First-principles data

Q: What does r2SCAN give for interstitial H near the Ge(001)/Al2O3 interface (0.7 Å into the amorphous Al2O3 from interface 1, the upper (001) face of Ge against Al2O3, bonded to 1 O at charge +1, bonded to 1 O at charge -1, Fermi level at the VBM of Ge, against H2 molecules) (remark: one site in one model; includes a wider rearrangement of the stack; the H stays a proton, with its electrons on the stack's own atoms; not checked against measurements)?
A: The formation energy of the 0 charge state is 0.18 eV.

Task: estimate the HISS result for an O vacancy near the interface of ZrO2/SiO2 on Si(001) (0.4 Å into the amorphous SiO2 from interface 3, the second interface of SiO2 with ZrO2, at a site bonded to 1 Si + 2 Zr, Fermi level at the VBM of Si, against O2 molecules) (remark: one site in one model; not checked against measurements).
Answer: formation energy of the +2 charge state 5.78 eV and formation energy of the 0 charge state 5.90 eV